compound	case	functional	mean Al–C distance (defect Al to 3 C neighbours) [Å]
4H-SiC	Al_Si–V_C complex, 4H, q = -2, Cs symmetry	RPBE at r²SCAN's lattice	2.060